[r2SCAN+rVV10] Sc2ClF5 (Cmmm, orthorhombic): theoretical band gap = 4.8 eV
[r2SCAN+D4] Ag2S3 (Cmcm, orthorhombic): energy of formation = 0.0 eV per atom